According to r2SCAN ΔSCF, In on Si's site next to Pt on Si's site in diamond cubic Si in Fd-3m (charge +1, atom: Si with 1 Pt at 2.34 Å and 3 Si at 2.36 to 2.37 Å, 2.3 Å from the defect) (remark: such values missed their lab check; one k-point can split like atoms by about 0.3 eV; the frozen core may make Si's shifts 10 to 20% too large) has an initial-state contribution to the Si 2p core-level shift relative to the perfect crystal of 0.64 eV.

According to PBEsol ΔSCF on HSE06 geometries, a Si atom (bonded to 3 O at 1.62 to 1.64 Å and 1 C at 1.80 Å; bonded to the added C; 2.7 Å into the amorphous SiO2 from the interface) at interstitial C (charge -1; spin moment 1 μB; 4.5 Å into the amorphous SiO2 from the interface) in a stack of SiO2 on 4H-SiC(11-20) (remark: atoms' shifts narrowly missed their lab check; one small model of the interface; the frozen core made Si's shifts 12% too large in test molecules) has a contribution of initial-state effects to the silicon 2p XPS shift compared with the same atom without the defect of -1.33 eV and a Si 2p ΔBE, final-state part (with defect minus without, same atom) of -0.33 eV.

According to r2SCAN ΔSCF, Hᵢ in zinc-blende SiGe (an ordered alloy, charge -1, atom: Si with 1 H at 1.61 Å and 4 Ge at 2.38 to 2.63 Å, 1.6 Å from the defect) (remark: such values missed their lab check; one k-point can split like atoms by about 0.3 eV; the frozen core may make Si's shifts 10 to 20% too large) has an initial-state contribution to the Si 2p core-level shift relative to the perfect crystal of -0.54 eV and a final-state term of the Si 2p CLS (referenced to the defect-free bulk) of 0.07 eV.